{"formula": "HgVF4", "sg": "C2/m", "xc": "r2SCAN+U", "mass per unit volume [g/cm³]": 3.04, "ΔE vs. competing phases [meV/atom]": 66}
{"formula": "L21 Fe2VSi", "xc": "r2SCAN", "mass per unit volume [g/cm³]": 7.10, "ΔE vs. competing phases [meV/atom]": -21, "cohesive energy [eV per atom]": 5.03, "DOS at EF [per eV per atom]": 0.36}
{"formula": "Zr3Ta2Si3C", "sg": "P63/mcm", "xc": "r2SCAN", "mass per unit volume [g/cm³]": 8.47, "ΔE vs. competing phases [meV/atom]": -3, "cohesive energy [eV per atom]": 6.97, "DOS at EF [per eV per atom]": 0.18}
{"formula": "Sm2MgS4", "sg": "Fd-3m", "xc": "PBE", "mass per unit volume [g/cm³]": 4.09}
{"formula": "YRh5", "sg": "F-43m", "xc": "PBE", "mass per unit volume [g/cm³]": 10.13, "ΔE vs. competing phases [meV/atom]": 197, "cohesive energy [eV per atom]": 5.65, "DOS at EF [per eV per atom]": 1.86}
{"formula": "LiPrPtSn", "sg": "F-43m", "xc": "r2SCAN", "mass per unit volume [g/cm³]": 8.60, "ΔE vs. competing phases [meV/atom]": 316, "DOS at EF [per eV per atom]": 0.56}
{"formula": "CsBaBi", "sg": "P4/nmm", "xc": "PBE", "mass per unit volume [g/cm³]": 4.70, "cohesive energy [eV per atom]": 2.41}
{"formula": "NaLi2As", "sg": "Fm-3m", "xc": "r2SCAN", "mass per unit volume [g/cm³]": 2.84, "ΔE vs. competing phases [meV/atom]": 20, "cohesive energy [eV per atom]": 2.49}
{"formula": "lutetium oxyselenide (Lu2O2Se)", "sg": "P-3m1", "xc": "r2SCAN", "mass per unit volume [g/cm³]": 9.37, "ΔE vs. competing phases [meV/atom]": -75, "cohesive energy [eV per atom]": 6.69}
{"formula": "CsAuSe3", "sg": "C2/c", "xc": "PBE", "mass per unit volume [g/cm³]": 5.39, "ΔE vs. competing phases [meV/atom]": -3, "cohesive energy [eV per atom]": 2.83}
{"formula": "Ba2ScGaTe5", "sg": "Cmc21", "xc": "r2SCAN+rVV10", "mass per unit volume [g/cm³]": 5.54, "ΔE vs. competing phases [meV/atom]": 6, "cohesive energy [eV per atom]": 4.16}
{"formula": "Na2MnSe3", "sg": "C2/m", "xc": "r2SCAN", "mass per unit volume [g/cm³]": 4.26, "ΔE vs. competing phases [meV/atom]": 13, "cohesive energy [eV per atom]": 3.15}
{"formula": "Fe3Rh2", "sg": "R-3m", "xc": "r2SCAN", "mass per unit volume [g/cm³]": 9.48, "ΔE vs. competing phases [meV/atom]": 60, "cohesive energy [eV per atom]": 5.13, "DOS at EF [per eV per atom]": 0.51}
{"formula": "Ag3HgVO4", "sg": "P1", "xc": "r2SCAN", "mass per unit volume [g/cm³]": 7.67, "ΔE vs. competing phases [meV/atom]": -42, "cohesive energy [eV per atom]": 3.97}
{"formula": "TlInSnS4", "sg": "Pmma", "xc": "r2SCAN", "mass per unit volume [g/cm³]": 4.96, "ΔE vs. competing phases [meV/atom]": -16, "cohesive energy [eV per atom]": 3.40}
{"formula": "Ba2DyBiO6", "sg": "Fm-3m", "xc": "PBE", "mass per unit volume [g/cm³]": 7.53, "ΔE vs. competing phases [meV/atom]": 12}
{"formula": "Ni3In2", "sg": "R-3m", "xc": "r2SCAN", "mass per unit volume [g/cm³]": 8.93, "ΔE vs. competing phases [meV/atom]": 29, "cohesive energy [eV per atom]": 3.90, "DOS at EF [per eV per atom]": 0.47}
{"formula": "MnGaAlO4", "sg": "Imma", "xc": "r2SCAN+U", "mass per unit volume [g/cm³]": 5.00, "ΔE vs. competing phases [meV/atom]": 81}
{"formula": "Pd2B", "sg": "Pnma", "lab value": "Pd2B (anti-CaCl2 type, Pnnm): density 9.93 g/cm³ (calculated from lattice constants, X-ray)", "xc": "r2SCAN", "mass per unit volume [g/cm³]": 9.81, "ΔE vs. competing phases [meV/atom]": 131, "cohesive energy [eV per atom]": 4.94, "DOS at EF [per eV per atom]": 0.28}
{"formula": "Rb2AgNbS4", "sg": "Fddd", "xc": "r2SCAN", "mass per unit volume [g/cm³]": 3.44, "cohesive energy [eV per atom]": 4.03}
{"formula": "Li2Ca", "sg": "P4/mmm", "xc": "r2SCAN", "mass per unit volume [g/cm³]": 1.03, "ΔE vs. competing phases [meV/atom]": 77, "cohesive energy [eV per atom]": 1.69, "DOS at EF [per eV per atom]": 0.66}
{"formula": "ZrCuAl2", "sg": "Cmcm", "xc": "r2SCAN", "mass per unit volume [g/cm³]": 5.35, "ΔE vs. competing phases [meV/atom]": 77, "cohesive energy [eV per atom]": 4.64, "DOS at EF [per eV per atom]": 0.68}
{"formula": "CsGaS2-mC16", "xc": "r2SCAN", "mass per unit volume [g/cm³]": 3.51, "ΔE vs. competing phases [meV/atom]": 12, "cohesive energy [eV per atom]": 3.61}
{"formula": "thortveitite-type manganese(II) pyrophosphate", "lab value": "density 3.71 g/cm³", "xc": "r2SCAN+rVV10", "mass per unit volume [g/cm³]": 3.78, "cohesive energy [eV per atom]": 5.47}